When V2MgS6 (C2/m) ((001)-plane biaxial strain: -1.5%) is calculated with HSE06, the theoretical direct band gap is 1.591 eV. When Sn5Ge2Pb3 (Imm2) is calculated with BEEF-vdW, the volume is 37.3 Å³/atom. We ran vdW-DF-cx on Cu6Ag2PtIr (Pm) and found that its density of states within about 0.4 eV of the Fermi energy is 0.436 states/eV per atom. We ran r2SCAN+rVV10 on GaPtF6 (C2/m) (remark: without LO-TO splitting) and found that its ω_max(Γ) is 574 cm-1. When KSeS7 (Cm) is calculated with HSE12, the density of states within about 0.2 eV of the Fermi energy is 0.257 states/eV per atom. We ran r2SCAN+D3(BJ) on SbN2F5 (Immm) (remark: doubtful) and found that its mh* (harmonic average over directions) is 5.380 m₀. We ran PET-OMAD-S (machine-learned potential) on SnAg5 (R32) ((10-10)-plane biaxial strain: +1.2%) (remark: without LO-TO splitting) and found that its ω_max(Γ) is 156 cm-1. We ran r2SCAN on Bi3Sr6IBr2 (C2/m) ((001)-plane biaxial strain: +1.5%) and found that its lowest zone-center optical phonon frequency (negative if imaginary) is 21.81 cm-1. When Al6PAs5 (C222) (-0.75% biaxial strain in the (001) plane) is calculated with PBEsol, the lowest zone-center optical phonon frequency (negative if imaginary) is 87.49 cm-1, the direction-averaged lattice contribution to the thermal conductivity at 300 K is 42.35 W/m·K and the average lattice thermal conductivity of the isotopically pure crystal at 300 K is 42.35 W/m·K. We ran HSE06 on Fe6Co4NiPd (C2/m) (remark: doubtful: it relaxed to a cell whose proportions differ from the given one's by over 8%) and found that its volume is 12.4 Å³/atom. When ordered CaHf0.5Zr0.5As2 (P2/m) (same cell size and shape as Ca2HfZrP4) is calculated with PET-OMat-S (machine-learned potential), the lowest zone-center optical phonon frequency (negative if imaginary) is 83.76 cm-1. When SnGe2STe2 (P3m1) (under 4 GPa pressure) is calculated with r2SCAN, the unit-cell parameter a is 4.087 Å, the cell parameter along the c axis is 10.26 Å, the density is 6.168 g/cm^3, the ⟨dNN⟩ is 2.761 Å, the shortest Ge–neighbor distance in the first coordination shell is 2.792 Å and the maximum first-shell bond length around germanium is 3.095 Å.